Computed values

Formula, Symmetry, System, Theory, Remark, Result
Ti2PbC MAX phase, -, r2SCAN structure, PBEsol, -, mean Fermi velocity 4.89 ×10⁵ m/s
low-k organosilicate glass (SiCOH) with a 1:1 CH3:Si ratio (Si22C22O33H66 supercell), -, "one HCl molecule, at one cell's lowest site, centred 2.51 Å from the nearest atom of the undisturbed glass, closest contact H to O 1.82 Å", r2SCAN on r2SCAN+rVV10 geometries, not checked against measurements; the glass is a bond-switching model, "solution energy (from the free gas, negative if bound) -0.21 eV"
gaseous Zr(OMe)2⁺, -, "doublet, cation of: dimethoxozirconium", ωB97X-D3(BJ), -, Hirshfeld charge on the Zr atom 1.09 e; Hirshfeld charge on each methoxo ligand -0.04 e; Hirshfeld spin population on the Zr atom 0.98; Hirshfeld spin population on each methoxo ligand 0.01
bixbyite indium oxide, -, W_i defect, r²SCAN, this charge state isn't settled, "distance from the W atom to its nearest neighbour, O (charge +6) 1.87 Å; distance from the W atom to its nearest neighbour, O (charge +5) 1.91 Å; distance from the W atom to its nearest neighbour, O (charge +4) 1.92 Å"
gas-phase dissociative ionization e⁻ + GeH3(tBu) → GeH2(tBu) + H⁺ + 2 e⁻, -, -, B2GP-PLYP-D3(BJ)//ωB97X-D3(BJ), not checked against measurements, thermochemical threshold energy at 0 K 17.10 eV
theta-alumina, -, "F_O-V_Al, in its lowest form at each charge", r²SCAN, not checked against measurements, "lowest principal value of the elastic dipole (positive if it expands the crystal) (charge -2, Fermi level at the valence band top) -20.3 eV; middle principal value of the elastic dipole (positive if it expands the crystal) (charge -2, Fermi level at the valence band top) 2.1 eV; highest principal value of the elastic dipole (positive if it expands the crystal) (charge -2, Fermi level at the valence band top) 8.2 eV"
isolated neutral S–Hf diatomic system, -, "lowest electronic state found, head-on collision, by centre-of-mass energy", scalar-relativistic CCSD(T), not checked against measurements, distance of closest approach (at 1000 eV) 0.575 Å
hafnium oxide, "Pca2_1, No. 29", "Ta_Hf defect, net spin 0 μB at charge +1 and 1 μB at charge 0", HISS, such values missed their lab check, vertical emission energy if radiative (electron capture at charge +1) 0.79 eV; vertical photoionization energy (electron release from charge 0) 2.84 eV; vertical emission energy if radiative (hole capture at charge 0) 4.13 eV; vertical photoionization energy (hole release from charge +1) 6.18 eV